Formula & Space group & Functional & Result \\
\hline
TlPbLaCl6 & Imm2 & r2SCAN+rVV10 & calculated band-gap energy 3.56 eV \\
Na2Tl2SiSe4 & C2/c & r2SCAN+rVV10 & total (electronic + ionic) dielectric constant 13.5 \\